Zn4Sc3Si2 (P-62m), (10-10) facet, t_film = 5.6 Å / HISS / density of states within about 0.2 eV of the Fermi energy 0.318 states/eV per atom